DFT results

CsRu(CN)3 (space group P4bm) was studied in r2SCAN+rVV10, where its K0 equals 89 GPa. Within DFT (r2SCAN), W5Al3 (space group P4/mmm) is found to have a ρ of 13.48 g cm⁻³, an E_compound − E_competing phases of 183 meV/atom, a crystal binding energy relative to isolated atoms of 6.26 eV atom⁻¹ and a density of states at the Fermi level of 0.78 per eV per atom. KAuBiBr(0001) surface (space group P-3m1) was studied in DFT (r2SCAN), where its *H2O adsorption energy ΔE from r2SCAN equals -0.37 eV. Within DFT-PBEsol, LiMgMn2GeAs (space group P4mm) is found to have a cell volume per atom of 15.1 Å³ per atom. CaLaH5 (space group P4/mmm) was studied in DFT-PBEsol, where its formation energy equals -0.63 eV atom⁻¹. Within DFT (r2SCAN), CaLaAgSeS2 (space group Imm2) is found to have a formation energy of -1.81 eV atom⁻¹. Within r2SCAN's bands fitted to HSE06's (with spin-orbit coupling), Ag2AuGe2Si3P6 (space group I-42m) (temperature: 900, bands: hse06, doping: 19) is found to have a HSE06+SOC band gap of the bands used (negative for band overlap) of 0.77 eV. Ga2OF4 (space group P-1) was studied in r2SCAN+rVV10, where its ρ equals 5.21 g cm⁻³, its E_compound − E_competing phases equals 30 meV/atom and its crystal binding energy relative to isolated atoms equals 4.50 eV atom⁻¹.